Q: What does r2SCAN meta-GGA give for the Σ11 (332)[1-10] symmetric tilt grain boundary in rock-salt TiN?
A: The smallest distance between two N atoms is 2.50 Å, the smallest distance between an nitrogen atom and any titanium atom is 1.96 Å and the smallest distance between two Ti atoms is 2.56 Å.